DFT results

I₂KLiO₈ (R-3m) | DFT-PBEsol | volume: 16.0 Å³ per atom
S₆Sn₂V (P-3m1) | DFT (LDA) | density of states within about 0.2 eV of the Fermi level: 0.305 states/eV per atom | spin polarisation near the Fermi level: 83.81 % | largest spin moment on one atom: 1.383 μB
AlAs₃GaIn (Pmn2₁) | HSE06@PBE | calculated band gap: 1.45 eV
Ga₃InO₆ (Cm), +4.5% biaxial strain in the (010) plane | DFT-PBE | mean electron mass: 0.18 electron masses